## intermetallic Zr₅Pt₂In₄ (space group Pnma)
r²SCAN results
elastic shear modulus: 56 GPa
elastic modulus: 146 GPa

## Li2TlZn4GaS8 (space group P-42m)
HSE06 results
calculated E_gap: 2.8 eV

## Ti₈Mn₂Fe₃Ir₃Pb₂ (001) (space group I4/mmm)
r²SCAN results
remark: on (001), next to Mn
dissociative adsorption barrier of gas-phase H₂ (r2SCAN): 0.91 eV
energy of the H₂ dissociation transition state with the r2SCAN functional: 0.91 eV

## iron aluminum nitride (Fe₂Al₂N) (space group P-4m2)
r²SCAN results
average volume per atom: 12 A^3/atom